Q: What does r2SCAN on r2SCAN+rVV10 geometries give for an N atom (in C6H19N2Si, which has no bond to the surface; bonded to H, 2 C and Si; donating an H bond to O) of reacted SiMe2(NMe2)2 (turned into C6H19N2Si (with H from the slab, with no bond to the surface)) on (111)-oriented TiN with O on every N site of the next growth layer and H attached to one of every three such O atoms (coverage 1.08 per nm²) (remark: an idealized termination; other products may be lower; the hole is probably overscreened in this small cell; a charge-transfer final state, so the main line may lie higher)?
A: The final-state partial charge on N from Bader analysis, including the charge of the core hole is -1.31 e and the number of electrons gained by the adsorbate on core-hole formation from Bader analysis, which overestimates the charge transfer is 0.53.

Task: estimate the r2SCAN+rVV10//rev-vdW-DF2 result for the reaction Ru(Me-amd)2* + H* → Ru(Me-amd)* + HMe-amd* on Ru(10-11) (HMe-amd: N,N'-dimethylacetamidine, Me-amd: N,N'-dimethylacetamidinate) (remark: this method puts whole depositions too far uphill).
Answer: ΔE_rxn (species adsorbed separately) 0.55 eV